First-principles data

With SevenNet-0 (machine-learned potential), we obtain for Ag2AuSn (space group Pmm2) an energy of formation of -0.06 eV/atom.
Calculations on LiNi3Cu3Sn (space group Amm2) with AM05 yield an energy of formation of -0.05 eV/atom.
Calculations on ErGd4Re2C7 (space group Cmmm) with PBE+U yield an energy of formation of -0.29 eV/atom.
Calculations on O₆PbSrTi₂ (space group #31) with DFT-PBEsol (remark: doubtful: it includes the strain energy of another functional's geometry) yield an energy of formation of -2.84 eV/atom.
Calculations on AgZn (space group P4/mmm) (started as P4/mmm) with rSCAN (remark: doubtful: it includes the strain energy of another functional's geometry) yield an energy of formation of -0.03 eV/atom. Experiment gives AgZn (phase not stated) a formation enthalpy of -0.0737 eV/atom (298 K).
With DFT-PBEsol, we obtain for kesterite copper zinc germanium selenide an energy of formation of -0.34 eV/atom.
With DFT-PBE, we obtain for Ga₂InPSb₂ (space group #119) an energy of formation of -0.15 eV/atom.
With rev-vdW-DF2, we obtain for GeO₂Zn (space group #12) an energy of formation of -1.22 eV/atom.
Calculations on TiN (space group P63/mmc) with MACE-MPA-0 (machine-learned potential) yield an energy of formation of -1.74 eV/atom. When TiN (NaCl type, Fm-3m) is measured, the formation enthalpy is -336.6 kJ/mol, or -1.744 eV/atom.
Calculations on As₆SbSn₅ (space group #8) with DFT-PBE yield an energy of formation of 0.02 eV/atom.
Calculations on As₅Ga₃In₃Sb (space group #8) with PBE+D3 (remark: doubtful: it includes the strain energy of another functional's geometry) yield an energy of formation of -0.24 eV/atom.
With PBE+U, we obtain for AsEuPt₃ (space group #129) an energy of formation of -0.71 eV/atom.
With WC, we obtain for N₈Pb₃Si₃ (space group #6) an energy of formation of -0.05 eV/atom.
With PET-OMat-S (machine-learned potential), we obtain for ordered HfGe₀.₅Sn₀.₅ (space group #160) an energy of formation of -0.23 eV/atom.
Calculations on CSi₇ (space group #156) with WC yield an energy of formation of 0.24 eV/atom.
Calculations on CuZn2InSe4 (space group I-42m) with PET-OMat-S (machine-learned potential) yield an energy of formation of -0.57 eV/atom.
Calculations on Ba₂HfSe₆Ti (space group #25) with PET-MAD-S 1.6 (machine-learned potential) yield an energy of formation of -1.78 eV/atom.
With DFT-r2SCAN, we obtain for C₂SiTa₂Zr (space group #164) (remark: doubtful: it includes the strain energy of another functional's geometry) an energy of formation of -0.63 eV/atom.
With PET-OMAD-S (machine-learned potential), we obtain for CSnZr₂ MAX phase (space group #194) an energy of formation of -0.90 eV/atom.
Calculations on ScBiFe2O6 (space group R3) with DFT (LDA) yield an energy of formation of -2.07 eV/atom.
Calculations on Mg2ZnO3 (space group P-3m1) with MACE-MPA-0 (machine-learned potential) yield an energy of formation of -2.37 eV/atom.
With PBE+D3(BJ), we obtain for ScIn2P2Sb (space group P-6m2) an energy of formation of 0.03 eV/atom.
With DFT (LDA), we obtain for AsIn₆P₅ (space group #8) (remark: doubtful: it includes the strain energy of another functional's geometry) an energy of formation of -0.08 eV/atom.
Calculations on Cl₅Cs₃Zn (space group #140) with DFT-PBE yield an energy of formation of -1.84 eV/atom.